LAK on r²SCAN geometries gives a Zn atom (bonded to 4 O; to 5 O without the defect; 3.73 Å from the defect) at interstitial H (charge -1; as H on metal; nearest metals Zn at 1.7 Å, In at 1.8 Å, Zn at 2.8 Å, In at 2.8 Å and Ga at 2.9 Å) in amorphous InGaZnO4 (remark: such values missed their lab check; a learned potential made the glass; usually not the lowest form at this charge; the sign means little, as η is near 1) a QCC C_Q for Zn-67 of -29.2 MHz.